Relaxed structures from a DFT study of interstitial O at the threading edge (a-type) dislocation in SiC (P63mc)

They can include metastable forms and reference structures, such as a clean host or a free molecule. Learned potentials proposed many of the starting structures, and made any amorphous part.

The defect in the perfect supercell (C240OSi240, charge -1, net moment 1 μB), relaxed in r2SCAN:
481
Lattice="15.3883 -15.992 0 15.3883 15.992 0 0 0 10.0766" pbc="T T T"
Si 6.154 -5.334 0.003
Si 24.624 -5.334 0.003
Si 4.607 -2.671 0.003
Si 7.686 -2.665 0
Si 23.091 -2.665 0
Si 26.171 -2.671 0.003
Si 10.767 2.66 -0.001
Si 13.848 2.659 0
Si 16.93 2.659 0
Si 20.01 2.66 -0.001
Si 9.229 5.323 -0.001
Si 12.308 5.319 0.002
Si 15.389 5.318 0.003
Si 18.47 5.319 0.002
Si 21.549 5.323 -0.001
Si 10.767 7.98 0.004
Si 13.848 7.976 0.007
Si 16.93 7.976 0.006
Si 20.011 7.98 0.004
Si 12.3 10.628 0.013
Si 15.389 10.628 0.012
Si 18.478 10.628 0.013
Si 13.828 13.253 0.071
Si 16.949 13.252 0.071
C 15.389 15.983 1.844
C 13.848 -13.313 1.863
C 16.93 -13.313 1.863
C 12.31 -10.648 1.876
C 15.389 -10.645 1.869
C 18.468 -10.648 1.876
C 7.696 -7.997 1.888
C 10.771 -7.987 1.883
C 13.849 -7.983 1.878
C 16.929 -7.983 1.878
C 20.008 -7.987 1.883
C 6.156 -5.335 1.892
C 9.231 -5.327 1.887
C 12.309 -5.323 1.883
C 15.389 -5.322 1.882
C 18.469 -5.323 1.883
C 21.547 -5.327 1.887
C 24.622 -5.335 1.892
C 4.614 -2.672 1.894
C 7.69 -2.665 1.889
C 10.768 -2.662 1.886
C 13.848 -2.661 1.885
C 16.93 -2.661 1.885
C 20.01 -2.662 1.886
C 23.088 -2.665 1.889
C 26.164 -2.672 1.894
C 3.068 -0.001 1.878
C 6.147 -0.001 1.886
C 9.227 -0.001 1.887
C 12.308 0 1.887
C 15.389 0 1.887
C 18.471 -0.001 1.887
C 21.551 -0.001 1.887
C 24.631 -0.001 1.886
C 27.71 0 1.878
C 4.612 2.669 1.88
C 7.688 2.663 1.886
C 10.768 2.661 1.888
C 13.848 2.66 1.889
C 16.93 2.66 1.889
C 20.01 2.661 1.888
C 23.09 2.663 1.886
C 26.166 2.669 1.88
C 6.154 5.333 1.884
C 9.229 5.325 1.888
C 12.308 5.321 1.891
C 15.389 5.321 1.892
C 18.47 5.321 1.891
C 21.549 5.325 1.888
C 24.625 5.333 1.883
C 7.694 7.995 1.888
C 10.768 7.984 1.893
C 13.848 7.982 1.896
C 16.93 7.982 1.896
C 20.01 7.984 1.893
C 12.305 10.643 1.901
C 15.389 10.641 1.902
C 18.474 10.643 1.901
C 13.831 13.294 1.939
C 16.947 13.294 1.939
Si 15.389 -14.21 2.473
Si 13.851 -11.535 2.498
Si 16.927 -11.535 2.498
Si 9.235 -8.882 2.516
Si 12.31 -8.873 2.51
Si 15.389 -8.87 2.507
Si 18.468 -8.873 2.51
Si 21.543 -8.882 2.516
Si 7.694 -6.219 2.52
Si 10.77 -6.212 2.516
Si 13.849 -6.208 2.513
Si 16.929 -6.208 2.513
Si 20.008 -6.212 2.516
Si 23.084 -6.219 2.52
Si 6.152 -3.556 2.525
Si 9.229 -3.551 2.519
Si 21.549 -3.551 2.519
Si 24.626 -3.556 2.525
Si 12.308 -3.548 2.517
Si 15.389 -3.547 2.516
Si 18.47 -3.548 2.517
Si 1.532 -0.9 2.51
Si 4.606 -0.891 2.517
Si 7.686 -0.888 2.519
Si 10.767 -0.887 2.518
Si 13.848 -0.886 2.518
Si 16.93 -0.886 2.518
Si 20.012 -0.887 2.518
Si 23.092 -0.888 2.519
Si 26.172 -0.891 2.517
Si 29.246 -0.899 2.51
Si 3.07 1.778 2.506
Si 6.148 1.776 2.515
Si 9.227 1.775 2.518
Si 12.308 1.775 2.52
Si 15.389 1.775 2.52
Si 18.471 1.775 2.52
Si 21.551 1.775 2.518
Si 24.631 1.776 2.515
Si 27.708 1.778 2.506
Si 4.613 4.446 2.511
Si 7.689 4.44 2.517
Si 10.768 4.437 2.521
Si 13.849 4.436 2.522
Si 16.93 4.436 2.522
Si 20.01 4.437 2.521
Si 23.089 4.44 2.517
Si 26.165 4.446 2.511
Si 9.229 7.101 2.521
Si 12.308 7.098 2.525
Si 15.389 7.097 2.527
Si 18.47 7.098 2.525
Si 21.549 7.101 2.521
Si 10.768 9.76 2.528
Si 13.847 9.758 2.531
Si 16.932 9.758 2.531
Si 20.01 9.76 2.528
Si 12.3 12.417 2.55
Si 15.389 12.416 2.546
Si 18.478 12.417 2.55
C 15.389 -14.164 4.363
C 13.848 -11.515 4.388
C 16.93 -11.515 4.388
C 9.236 -8.88 4.411
C 12.309 -8.864 4.403
C 15.389 -8.86 4.4
C 18.469 -8.864 4.403
C 21.543 -8.881 4.411
C 7.695 -6.218 4.414
C 10.77 -6.208 4.41
C 13.849 -6.203 4.407
C 16.929 -6.203 4.407
C 20.008 -6.208 4.41
C 23.083 -6.219 4.415
C 6.151 -3.555 4.42
C 24.628 -3.555 4.42
C 9.229 -3.549 4.413
C 12.308 -3.545 4.411
C 15.389 -3.544 4.41
C 18.47 -3.545 4.411
C 21.549 -3.549 4.413
C 1.529 -0.895 4.414
C 4.606 -0.89 4.413
C 7.686 -0.887 4.413
C 10.767 -0.885 4.413
C 13.848 -0.884 4.412
C 16.93 -0.884 4.412
C 20.011 -0.885 4.412
C 23.092 -0.887 4.413
C 26.172 -0.89 4.413
C 29.248 -0.895 4.414
C 3.071 1.784 4.404
C 6.148 1.777 4.41
C 9.227 1.776 4.413
C 12.308 1.775 4.414
C 15.389 1.776 4.414
C 18.47 1.775 4.414
C 21.551 1.776 4.413
C 24.63 1.777 4.41
C 27.708 1.784 4.403
C 7.689 4.44 4.412
C 10.768 4.437 4.415
C 13.849 4.436 4.416
C 16.93 4.436 4.416
C 20.011 4.437 4.414
C 23.089 4.44 4.411
C 4.613 4.45 4.406
C 26.165 4.45 4.406
C 9.228 7.1 4.415
C 12.308 7.097 4.419
C 15.389 7.096 4.421
C 18.471 7.097 4.419
C 21.55 7.1 4.415
C 10.767 9.76 4.42
C 13.846 9.757 4.424
C 16.932 9.758 4.424
C 20.011 9.761 4.42
C 12.307 12.42 4.434
C 15.389 12.414 4.434
C 18.471 12.42 4.434
Si 15.389 -15.942 4.962
Si 13.847 -13.286 5.009
Si 16.931 -13.286 5.009
Si 12.308 -10.638 5.025
Si 15.389 -10.635 5.02
Si 18.47 -10.638 5.025
Si 7.695 -7.995 5.038
Si 10.77 -7.983 5.033
Si 13.848 -7.978 5.028
Si 16.93 -7.978 5.028
Si 20.008 -7.983 5.033
Si 6.154 -5.334 5.043
Si 9.23 -5.325 5.037
Si 12.308 -5.321 5.034
Si 15.389 -5.319 5.032
Si 18.47 -5.321 5.033
Si 21.549 -5.325 5.037
Si 24.624 -5.334 5.043
Si 7.687 -2.664 5.04
Si 10.767 -2.66 5.037
Si 13.848 -2.659 5.035
Si 16.93 -2.659 5.035
Si 20.012 -2.66 5.037
Si 23.091 -2.664 5.04
Si 3.064 -0.001 5.034
Si 6.144 -0.001 5.036
Si 9.225 -0.001 5.037
Si 12.307 0.001 5.037
Si 15.389 0.001 5.037
Si 18.471 0.001 5.037
Si 21.553 -0.001 5.037
Si 24.635 -0.001 5.035
Si 27.714 -0.001 5.034
Si 4.611 2.671 5.031
Si 7.687 2.664 5.036
Si 10.768 2.662 5.038
Si 13.848 2.662 5.039
Si 16.93 2.662 5.039
Si 20.011 2.662 5.038
Si 23.091 2.664 5.035
Si 26.167 2.671 5.031
Si 6.153 5.333 5.034
Si 9.229 5.325 5.038
Si 12.308 5.322 5.041
Si 15.389 5.322 5.042
Si 18.47 5.322 5.041
Si 21.55 5.325 5.038
Si 24.625 5.333 5.034
Si 7.695 7.997 5.038
Si 10.767 7.986 5.043
Si 13.85 7.984 5.048
Si 16.929 7.984 5.048
Si 20.011 7.986 5.043
Si 4.606 -2.667 5.052
Si 26.172 -2.667 5.051
Si 12.307 10.643 5.051
Si 15.389 10.634 5.055
Si 18.472 10.643 5.051
Si 13.854 13.31 5.052
Si 16.924 13.31 5.052
C 15.389 -15.57 6.777
C 13.812 -13.197 6.893
C 16.966 -13.197 6.893
C 12.294 -10.611 6.914
C 15.389 -10.612 6.909
C 18.484 -10.611 6.914
C 7.695 -7.995 6.926
C 10.765 -7.974 6.921
C 13.847 -7.97 6.917
C 16.931 -7.97 6.917
C 20.014 -7.975 6.921
C 6.155 -5.333 6.93
C 9.228 -5.322 6.926
C 12.308 -5.318 6.922
C 15.389 -5.317 6.921
C 18.47 -5.318 6.922
C 21.55 -5.322 6.926
C 24.624 -5.333 6.93
C 4.605 -2.665 6.939
C 7.686 -2.662 6.928
C 10.767 -2.661 6.925
C 13.848 -2.659 6.924
C 16.93 -2.659 6.924
C 20.011 -2.661 6.925
C 23.092 -2.662 6.928
C 26.174 -2.665 6.939
C 3.052 0.011 6.921
C 6.144 0 6.925
C 9.226 0 6.926
C 12.307 0 6.926
C 15.389 0 6.926
C 18.471 0 6.926
C 21.552 0 6.925
C 24.634 0.001 6.925
C 27.726 0.011 6.921
C 4.616 2.677 6.919
C 7.691 2.663 6.924
C 10.768 2.659 6.926
C 13.849 2.658 6.927
C 16.93 2.658 6.927
C 20.011 2.659 6.926
C 23.088 2.663 6.924
C 26.162 2.677 6.919
C 6.157 5.337 6.922
C 9.229 5.322 6.926
C 12.307 5.317 6.929
C 15.389 5.317 6.931
C 18.471 5.317 6.929
C 21.549 5.322 6.926
C 24.622 5.337 6.922
C 7.695 7.997 6.926
C 10.764 7.976 6.93
C 13.844 7.97 6.935
C 16.934 7.97 6.935
C 20.015 7.976 6.93
C 12.294 10.616 6.936
C 15.389 10.613 6.939
C 18.485 10.615 6.936
C 13.819 13.234 6.929
C 16.96 13.233 6.93
Si 12.286 -12.375 7.543
Si 15.389 -12.379 7.534
Si 18.491 -12.375 7.543
Si 13.845 -9.742 7.544
Si 16.933 -9.742 7.545
Si 12.306 -7.092 7.55
Si 15.389 -7.091 7.549
Si 18.472 -7.092 7.55
Si 1.59 1.052 7.513
Si 29.187 1.052 7.513
Si 10.761 -9.746 7.55
Si 20.017 -9.746 7.55
Si 9.227 -7.097 7.555
Si 21.551 -7.097 7.555
Si 4.614 -4.449 7.564
Si 7.687 -4.438 7.559
Si 10.767 -4.435 7.555
Si 13.848 -4.433 7.553
Si 16.93 -4.433 7.553
Si 20.011 -4.435 7.555
Si 23.091 -4.438 7.558
Si 26.164 -4.449 7.565
Si 3.047 -1.783 7.565
Si 6.142 -1.779 7.561
Si 9.225 -1.776 7.555
Si 12.307 -1.775 7.555
Si 15.389 -1.775 7.554
Si 18.471 -1.775 7.555
Si 21.553 -1.776 7.555
Si 24.636 -1.779 7.561
Si 27.731 -1.783 7.565
Si 4.603 0.893 7.553
Si 7.685 0.887 7.555
Si 10.765 0.885 7.557
Si 13.848 0.885 7.557
Si 16.93 0.885 7.557
Si 20.013 0.886 7.557
Si 23.093 0.887 7.556
Si 26.175 0.894 7.552
Si 9.228 3.547 7.556
Si 12.308 3.544 7.557
Si 15.389 3.543 7.559
Si 18.471 3.544 7.557
Si 21.55 3.547 7.556
Si 6.156 3.557 7.55
Si 24.623 3.557 7.55
Si 7.695 6.22 7.556
Si 10.768 6.206 7.56
Si 13.846 6.201 7.563
Si 16.932 6.202 7.563
Si 20.01 6.206 7.56
Si 23.083 6.22 7.556
Si 15.389 8.848 7.561
Si 9.235 8.88 7.557
Si 12.301 8.851 7.566
Si 18.477 8.85 7.566
Si 21.544 8.88 7.557
Si 13.834 11.478 7.573
Si 16.945 11.477 7.574
Si 15.389 13.759 7.744
O 15.392 15.362 7.714
C 12.308 -12.421 9.438
C 15.389 -12.418 9.43
C 18.47 -12.421 9.438
C 10.768 -9.761 9.445
C 13.847 -9.757 9.439
C 16.93 -9.757 9.439
C 20.009 -9.761 9.445
C 9.229 -7.102 9.45
C 12.308 -7.098 9.445
C 15.389 -7.096 9.444
C 18.47 -7.098 9.445
C 21.548 -7.102 9.45
C 10.768 -4.438 9.45
C 13.848 -4.437 9.448
C 16.929 -4.437 9.448
C 20.009 -4.438 9.45
C 15.389 -1.776 9.45
C 1.536 0.906 9.409
C 4.609 0.889 9.447
C 26.169 0.889 9.446
C 29.242 0.906 9.409
C 6.153 3.556 9.446
C 24.624 3.556 9.446
C 4.614 -4.452 9.459
C 26.163 -4.452 9.46
C 7.69 -4.441 9.453
C 23.088 -4.441 9.453
C 3.057 -1.791 9.464
C 6.146 -1.778 9.455
C 9.226 -1.777 9.451
C 12.307 -1.776 9.45
C 18.47 -1.777 9.45
C 21.551 -1.777 9.451
C 24.631 -1.778 9.455
C 27.72 -1.791 9.464
C 7.687 0.886 9.45
C 10.767 0.884 9.452
C 13.848 0.883 9.452
C 16.93 0.883 9.452
C 20.011 0.884 9.451
C 23.091 0.886 9.45
C 9.228 3.548 9.451
C 12.308 3.544 9.453
C 15.389 3.542 9.454
C 18.47 3.544 9.453
C 21.549 3.548 9.451
C 7.694 6.219 9.451
C 10.768 6.205 9.454
C 13.848 6.2 9.457
C 16.93 6.2 9.457
C 20.01 6.205 9.455
C 23.083 6.219 9.45
C 9.234 8.88 9.454
C 12.304 8.856 9.46
C 15.389 8.854 9.459
C 18.474 8.856 9.46
C 21.543 8.88 9.454
C 13.834 11.495 9.47
C 16.944 11.494 9.471
C 15.389 14.028 9.61
Si 15.389 15.923 9.974
Si 13.853 -13.318 10.055
Si 16.925 -13.318 10.055
Si 12.309 -10.648 10.065
Si 15.389 -10.646 10.058
Si 18.469 -10.648 10.065
Si 7.694 -7.996 10.075
Si 10.769 -7.987 10.071
Si 13.848 -7.984 10.066
Si 16.929 -7.984 10.067
Si 20.009 -7.987 10.071
Si 9.229 -5.326 10.075
Si 12.308 -5.323 10.071
Si 15.389 -5.323 10.07
Si 18.47 -5.323 10.071
Si 21.549 -5.326 10.075
Si 10.766 -2.663 10.074
Si 13.848 -2.662 10.073
Si 16.93 -2.662 10.073
Si 20.011 -2.663 10.074
Si 3.059 0 10.06
Si 6.145 -0.001 10.074
Si 9.225 -0.001 10.075
Si 12.307 -0.001 10.075
Si 15.389 -0.001 10.075
Si 18.471 -0.001 10.075
Si 21.552 -0.001 10.075
Si 24.633 -0.001 10.074
Si 27.718 0 10.06
Si 4.611 2.669 10.067
Si 7.688 2.663 10.073
Si 23.09 2.663 10.073
Si 26.167 2.669 10.067
Si 6.154 5.333 10.071
Si 24.623 5.333 10.071
Si 7.695 7.996 10.075

The defect in the perfect supercell (C240OSi240, charge -1, net moment 1 μB), relaxed in r2SCAN:
481
Lattice="15.3883 -15.992 0 15.3883 15.992 0 0 0 10.0766" pbc="T T T"
Si 6.156 -5.338 0
Si 4.621 -2.681 0
Si 7.692 -2.667 0
Si 26.161 -2.667 0
Si 13.848 7.991 -0.001
Si 16.927 7.991 0
Si 20.005 7.991 -0.001
Si 12.308 10.654 0
Si 15.387 10.655 0.001
Si 18.466 10.655 0.001
Si 13.844 13.311 0
Si 16.927 13.317 0
Si 16.927 -13.323 0.077
Si 3.126 -0.058 0.096
Si 15.339 15.933 0.096
C 13.848 -13.324 1.876
C 12.311 -10.66 1.885
C 15.381 -10.644 1.875
C 18.472 -10.644 1.875
C 7.695 -8 1.888
C 10.771 -7.996 1.886
C 13.846 -7.988 1.883
C 16.927 -7.989 1.883
C 20.007 -7.988 1.883
C 6.157 -5.338 1.889
C 9.233 -5.332 1.888
C 12.308 -5.328 1.886
C 15.387 -5.326 1.885
C 18.466 -5.326 1.885
C 21.545 -5.328 1.886
C 24.62 -5.332 1.888
C 4.621 -2.677 1.89
C 7.694 -2.668 1.889
C 10.77 -2.665 1.887
C 13.848 -2.664 1.886
C 16.927 -2.663 1.886
C 20.005 -2.664 1.887
C 23.083 -2.665 1.887
C 26.159 -2.668 1.889
C 6.157 -0.004 1.888
C 9.232 -0.001 1.888
C 12.309 0 1.887
C 15.387 0 1.887
C 18.466 0 1.887
C 21.544 0 1.887
C 24.62 -0.001 1.888
C 27.696 -0.004 1.888
C 4.617 2.668 1.876
C 7.691 2.664 1.886
C 10.77 2.664 1.887
C 13.848 2.664 1.887
C 16.927 2.664 1.887
C 20.005 2.664 1.887
C 23.084 2.664 1.887
C 26.162 2.664 1.887
C 6.154 5.332 1.885
C 9.23 5.329 1.887
C 12.309 5.328 1.887
C 15.387 5.328 1.888
C 18.466 5.328 1.888
C 21.545 5.328 1.887
C 24.623 5.329 1.887
C 7.693 7.996 1.886
C 10.77 7.992 1.888
C 13.848 7.991 1.888
C 16.927 7.991 1.889
C 20.005 7.991 1.888
C 12.307 10.654 1.889
C 15.387 10.654 1.89
C 18.466 10.654 1.89
C 13.844 13.315 1.89
C 16.927 13.313 1.887
C 16.927 -13.273 1.956
C 3.102 -0.026 1.956
C 15.363 15.966 1.956
Si 15.383 -14.208 2.522
Si 13.854 -11.549 2.514
Si 16.927 -11.504 2.521
Si 9.235 -8.887 2.518
Si 12.312 -8.884 2.516
Si 15.385 -8.876 2.514
Si 18.468 -8.876 2.514
Si 21.542 -8.884 2.516
Si 7.695 -6.223 2.52
Si 10.771 -6.22 2.518
Si 13.847 -6.216 2.516
Si 16.927 -6.216 2.516
Si 20.006 -6.215 2.517
Si 23.082 -6.22 2.518
Si 6.156 -3.56 2.522
Si 9.231 -3.555 2.519
Si 12.308 -3.552 2.518
Si 15.387 -3.552 2.517
Si 18.466 -3.552 2.517
Si 21.545 -3.552 2.518
Si 24.622 -3.555 2.519
Si 1.538 -0.909 2.539
Si 4.635 -0.906 2.548
Si 7.693 -0.889 2.521
Si 10.769 -0.888 2.519
Si 13.848 -0.888 2.518
Si 16.927 -0.888 2.518
Si 20.005 -0.888 2.518
Si 23.084 -0.888 2.519
Si 26.16 -0.889 2.521
Si 29.218 -0.906 2.548
Si 3.082 1.784 2.522
Si 6.149 1.776 2.517
Si 9.228 1.776 2.518
Si 12.308 1.777 2.518
Si 15.387 1.777 2.518
Si 18.466 1.777 2.518
Si 21.546 1.776 2.518
Si 24.625 1.776 2.518
Si 27.704 1.776 2.518
Si 4.61 4.444 2.514
Si 7.689 4.441 2.517
Si 10.768 4.441 2.518
Si 13.847 4.441 2.518
Si 16.927 4.441 2.518
Si 20.006 4.441 2.518
Si 23.085 4.44 2.518
Si 26.164 4.441 2.517
Si 9.23 7.105 2.518
Si 12.308 7.105 2.519
Si 15.387 7.105 2.519
Si 18.466 7.105 2.519
Si 21.545 7.105 2.519
Si 10.77 9.769 2.52
Si 13.848 9.769 2.521
Si 16.927 9.769 2.521
Si 20.005 9.769 2.521
Si 12.309 12.431 2.522
Si 15.387 12.433 2.523
Si 18.466 12.433 2.523
C 15.373 -14.206 4.393
C 13.852 -11.546 4.41
C 16.927 -11.484 4.377
C 9.234 -8.886 4.412
C 12.31 -8.882 4.411
C 15.383 -8.867 4.408
C 18.469 -8.867 4.408
C 21.543 -8.882 4.411
C 7.696 -6.223 4.414
C 10.772 -6.219 4.412
C 13.847 -6.212 4.411
C 16.927 -6.21 4.41
C 20.006 -6.212 4.411
C 23.081 -6.219 4.412
C 6.158 -3.561 4.416
C 9.233 -3.555 4.414
C 12.309 -3.551 4.412
C 21.544 -3.551 4.412
C 24.62 -3.555 4.414
C 15.387 -3.549 4.412
C 18.466 -3.549 4.412
C 1.538 -0.915 4.41
C 4.633 -0.903 4.42
C 7.696 -0.891 4.415
C 10.771 -0.888 4.413
C 13.848 -0.887 4.412
C 16.927 -0.886 4.412
C 20.005 -0.887 4.413
C 23.082 -0.888 4.413
C 26.157 -0.891 4.415
C 29.22 -0.903 4.42
C 3.091 1.786 4.392
C 6.153 1.775 4.413
C 9.231 1.776 4.413
C 12.309 1.777 4.413
C 15.387 1.777 4.413
C 18.466 1.777 4.413
C 21.544 1.777 4.413
C 24.622 1.776 4.413
C 27.7 1.775 4.413
C 4.612 4.446 4.41
C 7.691 4.441 4.412
C 10.769 4.441 4.413
C 13.848 4.441 4.413
C 16.927 4.441 4.413
C 20.005 4.441 4.413
C 23.084 4.441 4.413
C 26.162 4.441 4.412
C 9.23 7.105 4.412
C 12.309 7.104 4.413
C 15.387 7.104 4.414
C 18.466 7.104 4.414
C 21.544 7.104 4.413
C 10.769 9.769 4.414
C 13.847 9.767 4.415
C 16.927 9.769 4.416
C 20.006 9.767 4.415
C 12.307 12.431 4.416
C 15.386 12.432 4.418
C 18.467 12.432 4.418
Si 16.927 -13.279 4.936
Si 13.854 -13.327 5.037
Si 12.316 -10.661 5.035
Si 15.389 -10.644 5.034
Si 18.464 -10.644 5.034
Si 7.696 -7.999 5.037
Si 10.773 -7.997 5.036
Si 13.848 -7.989 5.035
Si 16.927 -7.989 5.033
Si 20.005 -7.989 5.035
Si 6.156 -5.334 5.039
Si 9.233 -5.332 5.037
Si 12.309 -5.328 5.036
Si 15.387 -5.327 5.035
Si 18.466 -5.327 5.035
Si 21.544 -5.328 5.036
Si 24.62 -5.332 5.037
Si 4.618 -2.67 5.046
Si 7.692 -2.667 5.039
Si 10.77 -2.665 5.037
Si 13.848 -2.664 5.036
Si 16.927 -2.663 5.036
Si 20.005 -2.664 5.036
Si 23.084 -2.665 5.037
Si 26.161 -2.667 5.039
Si 0.005 0.001 5.013
Si 3.071 0.001 5.013
Si 6.154 -0.002 5.045
Si 9.229 0 5.038
Si 12.308 0 5.037
Si 15.387 0.001 5.036
Si 18.466 0.001 5.036
Si 21.545 0 5.037
Si 24.623 -0.001 5.038
Si 27.699 -0.002 5.045
Si 4.61 2.665 5.037
Si 7.688 2.662 5.037
Si 10.768 2.664 5.037
Si 13.847 2.665 5.037
Si 16.927 2.665 5.037
Si 20.006 2.665 5.037
Si 23.085 2.664 5.037
Si 26.165 2.662 5.037
Si 6.149 5.331 5.035
Si 9.228 5.328 5.036
Si 12.307 5.329 5.037
Si 15.387 5.329 5.037
Si 18.466 5.329 5.037
Si 21.546 5.329 5.037
Si 24.625 5.328 5.036
Si 7.692 7.995 5.036
Si 10.768 7.993 5.037
Si 13.847 7.993 5.038
Si 16.927 7.994 5.038
Si 20.006 7.993 5.038
Si 12.309 10.658 5.039
Si 15.386 10.659 5.041
Si 18.467 10.659 5.041
Si 13.847 13.321 5.047
Si 16.927 13.32 5.045
C 16.927 -13.19 6.746
C 13.858 -13.329 6.929
C 12.31 -10.661 6.923
C 15.379 -10.64 6.921
C 18.474 -10.64 6.921
C 7.695 -8 6.926
C 10.771 -7.996 6.925
C 13.845 -7.986 6.923
C 16.927 -7.987 6.922
C 20.008 -7.986 6.923
C 6.157 -5.338 6.928
C 9.232 -5.332 6.926
C 12.308 -5.327 6.925
C 15.387 -5.325 6.923
C 18.466 -5.325 6.924
C 21.545 -5.326 6.925
C 24.621 -5.332 6.926
C 4.616 -2.677 6.932
C 7.692 -2.667 6.928
C 10.77 -2.664 6.926
C 13.848 -2.663 6.925
C 16.927 -2.663 6.925
C 20.005 -2.663 6.925
C 23.083 -2.664 6.926
C 26.161 -2.667 6.928
C 3.113 -0.032 6.884
C 6.155 0.001 6.931
C 9.232 0 6.927
C 12.309 0 6.926
C 15.387 0.001 6.925
C 18.466 0.001 6.925
C 21.544 0 6.926
C 24.621 0 6.927
C 27.698 0.001 6.931
C 30.74 -0.031 6.884
C 4.607 2.663 6.928
C 7.69 2.665 6.925
C 10.769 2.664 6.926
C 13.848 2.664 6.926
C 16.927 2.664 6.926
C 20.005 2.664 6.926
C 23.084 2.664 6.926
C 26.163 2.665 6.925
C 6.154 5.331 6.923
C 9.231 5.329 6.925
C 12.309 5.328 6.926
C 15.387 5.327 6.926
C 18.466 5.327 6.926
C 21.544 5.328 6.926
C 24.622 5.329 6.925
C 7.694 7.996 6.925
C 10.77 7.992 6.926
C 13.848 7.991 6.927
C 16.927 7.99 6.927
C 20.005 7.991 6.927
C 12.308 10.654 6.928
C 15.388 10.654 6.929
C 18.465 10.654 6.928
C 13.849 13.315 6.932
C 16.927 13.321 6.936
Si 1.539 0.947 7.06
Si 15.414 -12.429 7.534
Si 18.44 -12.429 7.534
Si 16.927 -9.769 7.55
Si 12.32 -12.441 7.555
Si 10.775 -9.776 7.554
Si 13.848 -9.766 7.55
Si 20.005 -9.766 7.55
Si 9.233 -7.109 7.556
Si 12.309 -7.104 7.555
Si 15.387 -7.104 7.553
Si 18.466 -7.104 7.553
Si 21.544 -7.104 7.555
Si 4.616 -4.448 7.557
Si 7.692 -4.444 7.557
Si 10.769 -4.441 7.556
Si 13.848 -4.441 7.555
Si 16.927 -4.441 7.554
Si 20.006 -4.441 7.555
Si 23.084 -4.441 7.556
Si 26.161 -4.444 7.557
Si 3.079 -1.77 7.56
Si 6.147 -1.776 7.558
Si 9.229 -1.777 7.557
Si 12.308 -1.776 7.556
Si 15.387 -1.776 7.556
Si 18.466 -1.776 7.556
Si 21.545 -1.776 7.556
Si 24.624 -1.777 7.557
Si 27.706 -1.776 7.558
Si 4.598 0.877 7.558
Si 7.688 0.888 7.555
Si 10.768 0.887 7.557
Si 13.847 0.888 7.556
Si 16.927 0.888 7.556
Si 20.006 0.888 7.556
Si 23.085 0.887 7.557
Si 26.165 0.888 7.555
Si 29.255 0.877 7.558
Si 6.145 3.552 7.555
Si 9.226 3.552 7.556
Si 12.307 3.552 7.556
Si 15.387 3.552 7.557
Si 18.466 3.552 7.557
Si 21.546 3.552 7.556
Si 24.627 3.552 7.556
Si 7.69 6.216 7.555
Si 10.768 6.216 7.556
Si 13.847 6.216 7.557
Si 16.927 6.216 7.557
Si 20.006 6.216 7.557
Si 23.085 6.216 7.556
Si 9.232 8.883 7.556
Si 12.308 8.88 7.558
Si 15.388 8.881 7.558
Si 18.465 8.881 7.558
Si 21.545 8.88 7.558
Si 13.849 11.544 7.557
Si 16.927 11.546 7.56
Si 15.386 14.222 7.56
O 1.539 1.448 8.612
C 12.314 -12.441 9.448
C 10.772 -9.774 9.45
C 13.847 -9.769 9.445
C 16.927 -9.767 9.445
C 20.006 -9.769 9.445
C 12.308 -7.105 9.45
C 15.387 -7.104 9.448
C 18.466 -7.104 9.448
C 21.545 -7.105 9.45
C 13.848 -4.44 9.45
C 16.927 -4.44 9.45
C 20.005 -4.44 9.45
C 6.151 3.551 9.448
C 7.692 6.218 9.45
C 15.402 -12.44 9.45
C 18.451 -12.44 9.45
C 9.232 -7.109 9.451
C 4.62 -4.457 9.453
C 7.694 -4.446 9.452
C 10.77 -4.442 9.451
C 23.083 -4.442 9.451
C 26.159 -4.446 9.453
C 3.086 -1.797 9.459
C 6.155 -1.782 9.454
C 9.231 -1.778 9.452
C 12.309 -1.777 9.451
C 15.387 -1.776 9.451
C 18.466 -1.776 9.451
C 21.544 -1.777 9.451
C 24.622 -1.778 9.452
C 27.698 -1.782 9.454
C 4.6 0.878 9.458
C 7.691 0.887 9.451
C 10.769 0.887 9.451
C 13.848 0.887 9.451
C 16.927 0.887 9.451
C 20.005 0.887 9.451
C 23.084 0.887 9.451
C 26.163 0.887 9.451
C 29.253 0.878 9.458
C 9.229 3.552 9.451
C 12.308 3.551 9.451
C 15.387 3.551 9.451
C 18.466 3.551 9.451
C 21.545 3.551 9.451
C 24.623 3.551 9.451
C 10.769 6.215 9.451
C 13.848 6.214 9.452
C 16.927 6.214 9.452
C 20.005 6.214 9.452
C 23.084 6.215 9.451
C 9.232 8.883 9.451
C 12.308 8.877 9.452
C 15.387 8.877 9.453
C 18.466 8.877 9.453
C 21.545 8.877 9.452
C 13.845 11.535 9.453
C 16.927 11.538 9.454
C 15.379 14.195 9.459
C 1.538 0.815 9.879
Si 13.864 -13.328 10.066
Si 12.314 -10.664 10.071
Si 15.388 -10.663 10.066
Si 18.465 -10.662 10.066
Si 7.695 -8 10.075
Si 10.772 -7.998 10.074
Si 13.848 -7.996 10.071
Si 16.927 -7.995 10.071
Si 20.005 -7.995 10.071
Si 9.232 -5.332 10.075
Si 12.309 -5.33 10.074
Si 15.387 -5.33 10.073
Si 18.466 -5.33 10.073
Si 21.544 -5.33 10.074
Si 24.621 -5.332 10.075
Si 10.769 -2.665 10.075
Si 13.847 -2.665 10.074
Si 16.927 -2.665 10.074
Si 20.006 -2.665 10.074
Si 23.084 -2.665 10.075
Si 6.149 -0.003 10.075
Si 9.228 0 10.075
Si 12.307 0 10.075
Si 15.387 0 10.074
Si 18.466 -0.001 10.075
Si 21.546 0 10.075
Si 24.625 -0.001 10.075
Si 27.704 -0.003 10.075
Si 4.601 2.664 10.066
Si 7.686 2.664 10.074
Si 10.767 2.664 10.075
Si 13.847 2.664 10.075
Si 16.927 2.664 10.075
Si 20.006 2.664 10.075
Si 23.086 2.664 10.075
Si 26.167 2.664 10.074
Si 6.15 5.328 10.071
Si 9.229 5.328 10.074
Si 12.308 5.328 10.075
Si 15.387 5.328 10.075
Si 18.466 5.328 10.075
Si 21.545 5.328 10.075
Si 24.624 5.328 10.074
Si 7.693 7.994 10.074
Si 10.769 7.992 10.075
